DFT results

compound	symmetry	case	method	minimum static SCPH frequency in the supercell at 1000 K with a machine-learning interatomic potential [cm^-1]	SCPH static frequency of the lowest cell-doubling phonon at 1000 K with an MLIP [cm^-1]	static frequency of the lowest Γ-point optical phonon at 1000 K from SCPH with a machine-learned potential [cm^-1]	anharmonicity score σ^A with quantum zero-point fluctuations at 1000 K from SCPH using an MLIP	volume at 1000 K from SCPH with a machine-learned potential [Å3/atom]	F_vib(1000 K, SCPH, MLIP) [meV/atom]
SrAl₄	No. 139	temperature: 1000	PET-OMAD, anharmonic (SCPH), on a structure that the potential relaxed and DFT didn't	40	60	90	0.42	22.99	-354.8